Calculated properties

With ωB97M-V//ωB97X-D3(BJ), we obtain for the gas-phase DEA reaction SeO$_{2}$Br + e⁻ → SeO$_{2}$ + Br⁻ (remark: not checked against measurements) a thermochemical threshold energy at 0 K of -3.15 eV. With PBE0-D3(BJ)//ωB97X-D3(BJ), we obtain for the gas-phase electron-impact dissociative ionization e + WOCl$_{3}$ → WCl$_{3}$⁺ + O + 2e (remark: not checked against measurements; a ground state's spin is unsure) a thermochemical threshold energy at 0 K of 15.06 eV. With PBE0-D3(BJ)//ωB97X-D3(BJ), we obtain for the gas-phase EI fragmentation pathway NiOI + e⁻ → NiO + I⁺ + 2e⁻ (remark: not checked against measurements; includes a large, rough spin-orbit shift) a thermochemical threshold energy at 0 K of 12.85 eV. Calculations on the gas-phase dissociative ionization e⁻ + BMe(OtBu) → BMe⁺ + OtBu + 2 e⁻ with ωB97M-V//ωB97X-D3(BJ) (remark: not checked against measurements) yield a thermochemical threshold energy at 0 K of 13.41 eV. Calculations on the gas-phase dissociative ionization e⁻ + Zr(OH)3 → Zr(OH)2⁺ + OH + 2 e⁻ with PBE0-D3(BJ)//ωB97X-D3(BJ) (remark: not checked against measurements) yield a thermochemical threshold energy at 0 K of 11.67 eV. Calculations on the gas-phase dissociative electron attachment e⁻ + GaCl2(OMe) → GaCl(OMe)⁻ + Cl with r2SCAN-D4//ωB97X-D3(BJ) (remark: not checked against measurements) yield a thermochemical threshold energy at 0 K of 1.58 eV. Calculations on the gas-phase ion-pair formation e⁻ + HfF3Cl → HfF2Cl⁺ + F⁻ + e⁻ with ωB97M-V//ωB97X-D3(BJ) (remark: not checked against measurements) yield a thermochemical threshold energy at 0 K of 11.51 eV. With B2GP-PLYP-D3(BJ)//ωB97X-D3(BJ), we obtain for the gas-phase ion-pair formation e⁻ + InH3(NMe3) → InH3⁻ + NMe3⁺ + e⁻ (remark: not checked against measurements) a thermochemical threshold energy at 0 K of 8.22 eV.